First-principles data

Crystal & Space group & System & Theory & Remark & Isotropic HFCC of magnesium-25 [MHz] & Anisotropic ²⁵Mg hyperfine coupling constant b (A∥ = a + 2b) [MHz] \\
\hline
MgO & Fm-3m & Ga on Mg's site next to interstitial H, charge -1, spin 1/2, about C3v symmetry, nucleus: Mg with 6 O at 1.94 to 2.13 Å, 4.21 Å from the atom with the most spin, mean of 3 alike & DD-PBE0 on HSE06 geometries & this charge is never the stable one; the isotropic part lacks core polarization & -2.53 & -0.15 \\
HfO2 & Pca21 & Mg on Hf's site next to Ta on Hf's site, charge -2, spin 1/2, about C1 symmetry, nucleus: Mg with 6 O at 2.12 to 2.30 Å, part of the defect, 3.65 Å from the atom with the most spin & PBEsol on HSE06 geometries & the electron may be partly the host's own; the isotropic part lacks core polarization & -0.43 & -0.08 \\
4H-carborundum & P6$_{3}$mc & magnesium substitutional on silicon next to a titanium substitutional on silicon (Mg$_\text{Si}$–Ti$_\text{Si}$), 4H polytype, charge 0, spin 1, on the quasi-cubic site of Si and the quasi-cubic site of Si, about C1 symmetry, nucleus: Mg with 4 C at 2.04 to 2.14 Å, part of the defect, 2.14 Å from the atom with the most spin & PBEsol on HSE06 geometries & the ground state is unsure; the isotropic part lacks core polarization & 2.46 & 1.28 \\
sapphire (aluminium oxide) & - & lanthanum substitutional on aluminum next to a magnesium substitutional on aluminum (La$_\text{Al}$–Mg$_\text{Al}$), charge 0, spin 1/2, about C1 symmetry, nucleus: Mg with 6 O at 1.89 to 2.27 Å, part of the defect, 2.27 Å from the atom with the most spin & DD-PBE0 on HSE06 geometries & the isotropic part lacks core polarization & 3.36 & 0.12 \\
wurtzite AlN & P63mc & Be on Al's site next to Mg on Al's site, charge 0, spin 1, about C1 symmetry, nucleus: Mg with 4 N at 1.99 to 2.21 Å, part of the defect, 3.8 Å from the atom with the most spin & HSE06 & the isotropic part lacks core polarization & 2.17 & -1.13 \\
h-boron nitride & - & magnesium substitutional on boron next to a magnesium substitutional on boron (Mg$_\text{B}$–Mg$_\text{B}$), at the measured lattice, charge -1, spin 1/2, about C1 symmetry, nucleus: Mg with 4 N at 1.92 to 2.27 Å, part of the defect, 1.92 Å from the atom with the most spin & PBEsol on HSE06 geometries & this charge is never the stable one; the isotropic part lacks core polarization & 2.22 & -1.42 \\
β-Ga2O3 & C2/m & Mg on Ga's site next to Mg on Ga's site, charge 0, spin 1, on the Ga site with 4 O at a mean 1.84 Å and the Ga site with 6 O at a mean 2.00 Å, about C1 symmetry, nucleus: Mg with 4 O at 1.87 to 1.99 Å, part of the defect, 1.97 Å from the atom with the most spin & PBEsol on HSE06 geometries & the isotropic part lacks core polarization & 2.50 & 0.09 \\
monoclinic ZrO2 & P21/c & Ge on Zr's site next to Mg on Zr's site, charge -1, spin 1/2, about C1 symmetry, nucleus: Mg with 6 O at 2.07 to 2.32 Å, part of the defect, 2.91 Å from the atom with the most spin & r2SCAN on HSE06 geometries & this charge is never the stable one; the isotropic part lacks core polarization & 0.26 & -0.16 \\
cubic carbon (C) & Fd$\bar{3}$m & substitutional beryllium next to substitutional magnesium (Be$_\text{C}$–Mg$_\text{C}$), charge 0, spin 1, about C3v symmetry, nucleus: Mg with 1 Be at 1.90 Å and 6 C at 2.00 to 2.18 Å, part of the defect, 2.0 Å from the atom with the most spin & PBEsol on HSE06 geometries & the isotropic part lacks core polarization & 5.27 & 1.27 \\
bixbyite indium sesquioxide & Ia$\bar{3}$ & magnesium substitutional on indium next to a fluorine interstitial defect (Mg$_\text{In}$–F$_\text{i}$), charge -1, spin 1/2, on the In site with 6 O at a mean 2.18 Å, about C1 symmetry, nucleus: Mg with 6 O at 2.01 to 2.20 Å, part of the defect, 2.01 Å from the atom with the most spin & PBEsol on HSE06 geometries & a lower, rearranged state exists; the isotropic part lacks core polarization & 3.14 & -0.29 \\
quartz (silicon dioxide) & P3$_{2}$21 & hafnium substitutional on silicon next to a magnesium substitutional on silicon (Hf$_\text{Si}$–Mg$_\text{Si}$), charge -1, spin 1/2, about C1 symmetry, nucleus: Mg with 4 O at 1.83 to 2.03 Å, part of the defect, 2.03 Å from the atom with the most spin & DD-PBE0 on HSE06 geometries & HSE06, which gave the structure, may spread the hole too far; the isotropic part lacks core polarization & 3.38 & -0.32 \\
wurtzite gallium(III) nitride & - & magnesium substitutional on gallium next to a magnesium substitutional on gallium (Mg$_\text{Ga}$–Mg$_\text{Ga}$), charge -1, spin 1/2, about Cs symmetry, nucleus: Mg with 4 N at 2.01 to 2.10 Å, part of the defect, 2.1 Å from the atom with the most spin & DD-PBE0 on HSE06 geometries & the isotropic part lacks core polarization & 4.80 & -1.34 \\